Simulation summary

We ran r2SCAN on Nb₆MoRu [No. 200] and found that its cell parameter a is 5.175 Å. When a neutral Os self-interstitial in BaOsCoO₆ [No. 149] (calculated in a cell of 27 atoms) is calculated with PBEsol+U, the net spin magnetisation per cell is 9 μ_B and the largest local magnetic moment (spin contribution) is 2.076 μ_B.